Computed values

1. CH5O3P (space group P21/c): r2SCAN+rVV10 C 2p electron count per atom (filled states) 3.6, VBM-referenced center of mass of the occupied C 2p partial DOS -3.02 eV, H 1s electron count per atom (filled states) 0.6, VBM-referenced center of mass of the occupied H 1s partial DOS -5.45 eV, P 3p electron count per atom (filled states) 1.4, VBM-referenced center of mass of the occupied P 3p partial DOS -5.32 eV
2. BiGdI<sub>2</sub>O<sub>2</sub> (space group P4mm): r2SCAN+rVV10 Gd 5d electron count per atom (filled states) 1.4, VBM-referenced center of mass of the occupied Gd 5d partial DOS -3.27 eV, Gd 4f electron count per atom (filled states) 7.1, VBM-referenced center of mass of the occupied Gd 4f partial DOS -3.83 eV, Bi 6s electron count per atom (filled states) 1.8, VBM-referenced center of mass of the occupied Bi 6s partial DOS -8.98 eV
3. Br<sub>6</sub>CsPa (space group R-3m): r2SCAN+rVV10 Cs 5p electron count per atom (filled states) 6.0, VBM-referenced center of mass of the occupied Cs 5p partial DOS -7.14 eV, Pa 6d electron count per atom (filled states) 2.6, Pa 5f electron count per atom (filled states) 1.6, VBM-referenced center of mass of the occupied Pa 5f partial DOS -1.05 eV, Br 4p electron count per atom (filled states) 5.2
4. F<sub>4</sub>O<sub>2</sub>OsTl<sub>2</sub> (space group C2/m): DFT (r2SCAN) O 2p electron count per atom (filled states) 4.6, VBM-referenced center of mass of the occupied O 2p partial DOS -3.62 eV, F 2p electron count per atom (filled states) 5.6, VBM-referenced center of mass of the occupied F 2p partial DOS -4.42 eV
5. La<sub>3</sub>Ni<sub>2</sub>Si<sub>7</sub> (space group Cmmm): DFT (r2SCAN) Si 3p electron count per atom (filled states) 2.7, barycentre of the filled part of the Si 3p band referenced to the Fermi energy -3.24 eV
6. Ag<sub>3</sub>O<sub>8</sub>PtRh<sub>3</sub> (space group C2/m): DFT (r2SCAN) Ag 4d electron count per atom (filled states) 9.7, VBM-referenced center of mass of the occupied Ag 4d partial DOS -3.72 eV, Pt 5d electron count per atom (filled states) 7.7, VBM-referenced center of mass of the occupied Pt 5d partial DOS -4.33 eV, Rh 4d electron count per atom (filled states) 7.3, VBM-referenced center of mass of the occupied Rh 4d partial DOS -2.37 eV
7. Cd<sub>2</sub>Cl<sub>8</sub>Cs<sub>3</sub>Rb (space group P-3m1): r2SCAN+rVV10 Cl 3p electron count per atom (filled states) 5.7, VBM-referenced center of mass of the occupied Cl 3p partial DOS -0.79 eV
8. AmNbO<sub>6</sub>Sr<sub>2</sub> (space group P2<sub>1</sub>/c): DFT (r2SCAN) O 2p electron count per atom (filled states) 5.0, VBM-referenced center of mass of the occupied O 2p partial DOS -4.06 eV
9. Ba<sub>4</sub>F<sub>2</sub>NO (space group P2/m): DFT (r2SCAN) Ba 5p electron count per atom (filled states) 5.9, barycentre of the filled part of the Ba 5p band referenced to the Fermi energy -14.36 eV, O 2p electron count per atom (filled states) 5.3, barycentre of the filled part of the O 2p band referenced to the Fermi energy -4.23 eV, N 2p electron count per atom (filled states) 4.7, barycentre of the filled part of the N 2p band referenced to the Fermi energy -2.20 eV
10. Cr<sub>2</sub>Pd<sub>6</sub>Pt (space group Fmmm): DFT (r2SCAN) Cr 3d electron count per atom (filled states) 4.8, barycentre of the filled part of the Cr 3d band referenced to the Fermi energy -1.90 eV, Pd 4d electron count per atom (filled states) 9.3, barycentre of the filled part of the Pd 4d band referenced to the Fermi energy -2.86 eV, Pt 5d electron count per atom (filled states) 9.0, barycentre of the filled part of the Pt 5d band referenced to the Fermi energy -3.28 eV
11. AgCuHfZn (space group F-43m): DFT (r2SCAN) Zn 3d electron count per atom (filled states) 10, barycentre of the filled part of the Zn 3d band referenced to the Fermi energy -7.31 eV
12. Cm<sub>4</sub>VO<sub>4</sub>Se<sub>4</sub> (space group C2/m): DFT (r2SCAN) O 2p electron count per atom (filled states) 4.8, VBM-referenced center of mass of the occupied O 2p partial DOS -4.03 eV, Se 4p electron count per atom (filled states) 4.6, VBM-referenced center of mass of the occupied Se 4p partial DOS -1.76 eV
13. Ho<sub>5</sub>Ni<sub>2</sub>Sb (space group I4/mcm): DFT (r2SCAN) Sb 5p electron count per atom (filled states) 3.8, barycentre of the filled part of the Sb 5p band referenced to the Fermi energy -3.21 eV
14. Ga<sub>2</sub>NiRuSr (space group I-4m2): DFT (r2SCAN) Ga 4p electron count per atom (filled states) 2.4, barycentre of the filled part of the Ga 4p band referenced to the Fermi energy -2.51 eV
15. FeRhRuSi (space group F-43m): DFT (r2SCAN) Fe 3d electron count per atom (filled states) 6.5, barycentre of the filled part of the Fe 3d band referenced to the Fermi energy -4.28 eV, Ru 4d electron count per atom (filled states) 7.6, barycentre of the filled part of the Ru 4d band referenced to the Fermi energy -3.39 eV, Rh 4d electron count per atom (filled states) 8.4, barycentre of the filled part of the Rh 4d band referenced to the Fermi energy -3.96 eV
16. AuIn<sub>4</sub>Rh<sub>2</sub> (space group R-3m): DFT (r2SCAN) Rh 4d electron count per atom (filled states) 8.5, barycentre of the filled part of the Rh 4d band referenced to the Fermi energy -2.09 eV, Au 5d electron count per atom (filled states) 9.6, barycentre of the filled part of the Au 5d band referenced to the Fermi energy -4.69 eV, In 5s electron count per atom (filled states) 1.2, barycentre of the filled part of the In 5s band referenced to the Fermi energy -5.60 eV
17. As<sub>2</sub>GeSeY<sub>4</sub> (space group P2/m): DFT (r2SCAN) Y 4d electron count per atom (filled states) 1.9, Ge 4s electron count per atom (filled states) 1.4, barycentre of the filled part of the Ge 4s band referenced to the Fermi energy -7.82 eV, Ge 4p electron count per atom (filled states) 3.2, barycentre of the filled part of the Ge 4p band referenced to the Fermi energy -1.30 eV, As 4s electron count per atom (filled states) 1.5
18. BiNaS<sub>4</sub>Sn<sub>2</sub> (space group Fmm2): DFT (r2SCAN) S 3p electron count per atom (filled states) 4.7, barycentre of the filled part of the S 3p band referenced to the Fermi energy -3.73 eV
19. Pd4Au3Zn (space group I4/mmm): DFT (r2SCAN) Pd 4d electron count per atom (filled states) 9.5, barycentre of the filled part of the Pd 4d band referenced to the Fermi energy -2.13 eV, Au 5d electron count per atom (filled states) 9.7, barycentre of the filled part of the Au 5d band referenced to the Fermi energy -3.95 eV, Zn 3d electron count per atom (filled states) 10, barycentre of the filled part of the Zn 3d band referenced to the Fermi energy -6.90 eV
20. Na2Cd(SeO4)2·2H2O (space group P21/c): DFT (r2SCAN) O 2p electron count per atom (filled states) 5.0, VBM-referenced center of mass of the occupied O 2p partial DOS -2.34 eV
21. GeRu<sub>2</sub>SiSr<sub>2</sub> (space group P4mm): DFT (r2SCAN) Si 3p electron count per atom (filled states) 3.0, barycentre of the filled part of the Si 3p band referenced to the Fermi energy -3.08 eV
22. Li<sub>6</sub>O<sub>6</sub>RbSb (space group R-3m): DFT (r2SCAN) Rb 4p electron count per atom (filled states) 5.9, VBM-referenced center of mass of the occupied Rb 4p partial DOS -9.85 eV, Sb 5s electron count per atom (filled states) 0.7, VBM-referenced center of mass of the occupied Sb 5s partial DOS -7.07 eV, Sb 5p electron count per atom (filled states) 1.1, VBM-referenced center of mass of the occupied Sb 5p partial DOS -3.85 eV
23. BaSn<sub>6</sub>Sr<sub>2</sub> (space group P6/mmm): DFT (r2SCAN) Ba 5p electron count per atom (filled states) 6.0, barycentre of the filled part of the Ba 5p band referenced to the Fermi energy -13.93 eV, Sn 5s electron count per atom (filled states) 1.6, barycentre of the filled part of the Sn 5s band referenced to the Fermi energy -7.23 eV, Sn 5p electron count per atom (filled states) 3.1, barycentre of the filled part of the Sn 5p band referenced to the Fermi energy -2.47 eV
24. C<sub>14</sub>H<sub>15</sub>FN<sub>2</sub>O<sub>2</sub>S (space group P-1): r2SCAN+rVV10 N 2p electron count per atom (filled states) 3.6, VBM-referenced center of mass of the occupied N 2p partial DOS -5.90 eV, S 3p electron count per atom (filled states) 4.4, VBM-referenced center of mass of the occupied S 3p partial DOS -1.19 eV, F 2p electron count per atom (filled states) 5.2, VBM-referenced center of mass of the occupied F 2p partial DOS -6.12 eV
25. Ge<sub>3</sub>Pd<sub>2</sub>Sc<sub>2</sub> (space group Cmcm): DFT (r2SCAN) Ge 4p electron count per atom (filled states) 3.1, barycentre of the filled part of the Ge 4p band referenced to the Fermi energy -3.69 eV
26. C10H12F6O6 (space group P21/c): r2SCAN+rVV10 C 2p electron count per atom (filled states) 2.3, VBM-referenced center of mass of the occupied C 2p partial DOS -4.64 eV, H 1s electron count per atom (filled states) 0.7, VBM-referenced center of mass of the occupied H 1s partial DOS -4.10 eV, O 2p electron count per atom (filled states) 4.6, VBM-referenced center of mass of the occupied O 2p partial DOS -2.96 eV
27. O<sub>9</sub>P<sub>3</sub>Rh (space group Cc): DFT (r2SCAN) Rh 4d electron count per atom (filled states) 7.2, VBM-referenced center of mass of the occupied Rh 4d partial DOS -2.02 eV, P 3p electron count per atom (filled states) 1.0, VBM-referenced center of mass of the occupied P 3p partial DOS -7.06 eV, O 2p electron count per atom (filled states) 4.8, VBM-referenced center of mass of the occupied O 2p partial DOS -4.63 eV
28. AlBBa<sub>2</sub>Pd<sub>6</sub> (space group R-3m): DFT (r2SCAN) Ba 5p electron count per atom (filled states) 5.9, barycentre of the filled part of the Ba 5p band referenced to the Fermi energy -13.41 eV, Pd 4d electron count per atom (filled states) 9.4, barycentre of the filled part of the Pd 4d band referenced to the Fermi energy -3.05 eV, Al 3p electron count per atom (filled states) 2.3, barycentre of the filled part of the Al 3p band referenced to the Fermi energy -2.67 eV
29. Ca<sub>2</sub>Cu<sub>3</sub>IrSn<sub>4</sub> (space group P-4m2): DFT (r2SCAN) Sn 5p electron count per atom (filled states) 3.2, barycentre of the filled part of the Sn 5p band referenced to the Fermi energy -3.13 eV
30. Na<sub>8</sub>P<sub>4</sub>V (space group Fd-3m): DFT (r2SCAN) V 3d electron count per atom (filled states) 3.8, barycentre of the filled part of the V 3d band referenced to the Fermi energy -2.29 eV, P 3p electron count per atom (filled states) 4.5, barycentre of the filled part of the P 3p band referenced to the Fermi energy -2.35 eV
31. Ru<sub>3</sub>ScZr<sub>2</sub> (space group P4/mmm): DFT (r2SCAN) Sc 3d electron count per atom (filled states) 1.8, barycentre of the filled part of the Sc 3d band referenced to the Fermi energy -1.96 eV, Zr 4d electron count per atom (filled states) 2.9, barycentre of the filled part of the Zr 4d band referenced to the Fermi energy -2.59 eV, Ru 4d electron count per atom (filled states) 7.4, barycentre of the filled part of the Ru 4d band referenced to the Fermi energy -2.21 eV
32. PtRhSnTi (space group I-4m2): DFT (r2SCAN) Ti 3d electron count per atom (filled states) 2.8, barycentre of the filled part of the Ti 3d band referenced to the Fermi energy -2.63 eV, Rh 4d electron count per atom (filled states) 8.4, barycentre of the filled part of the Rh 4d band referenced to the Fermi energy -3.12 eV, Pt 5d electron count per atom (filled states) 9.0, barycentre of the filled part of the Pt 5d band referenced to the Fermi energy -4.41 eV